{"formula": "3C-CSi", "sg": "F-43m", "case": "Ir replacing Si, 3C polytype, charge 0, spin 1/2, about Cs symmetry, nucleus: C with 3 Si at 1.87 to 1.91 Å and 1 Ir at 1.99 Å, 1.99 Å from the atom with the most spin, mean of 2 alike", "xc": "r²SCAN on HSE06 geometries", "remark": "probably depends on the cell's size; in a test radical the isotropic part was over 25% off the all-electron value", "isotropic ¹³C hyperfine coupling constant [MHz]": 1.43, "¹³C anisotropic hyperfine parameter b (A∥ = a + 2b) [MHz]": 4.41}